DFT results

Q: What does MS1 give for HfZrNi2Si4 (P4mm) (remark: doubtful: it includes the strain energy of another functional's geometry)?
A: The formation enthalpy is -0.5 eV/atom.